monoclinic Bi3(O2)(PO4)3 in C2 | hybrid DFT (HSE06) | computed band gap Eg: 4.55 eV
NaHgNpCl6 in P312 | hybrid DFT (HSE06) | computed band gap Eg: 0.73 eV